First-principles data

SbAlTe3 in P21/m, (010) surface, 6.1 Å film
functional: r2SCAN
ionization energy: 5.53 eV